Calculated properties

| formula | case | method | remark | result |
|---|---|---|---|---|
| single oxygen vacancy with an added NH unit near the amorphous SiO₂/amorphous InGaZnO₄ heterointerface | 0.3 Å deep in a-SiO₂, measured from interface 1 | DFT-r2SCAN | one site in one model; the passivant doesn't stay bonded at the defect; includes a wider rearrangement of the stack; the same calculation in HSE06 missed its lab check | Fermi level above the amorphous InGaZnO₄ VBM at which charge states +3 and +2 have equal formation energy 0.37 eV; Fermi level above the amorphous InGaZnO₄ VBM at which charge states +2 and 0 have equal formation energy 0.84 eV |
| V_Ga near the a-Al₂O₃/a-InGaZnO₄ interface | 2.2 Å deep in a-InGaZnO₄, measured from interface 1 | HISS | one site in one model; includes a wider rearrangement of the stack; the same calculation in HSE06 missed its lab check | Fermi level above the amorphous InGaZnO₄ VBM at which charge states +3 and +1 have equal formation energy 1.51 eV; Fermi level above the amorphous InGaZnO₄ VBM at which charge states +1 and 0 have equal formation energy 2.11 eV |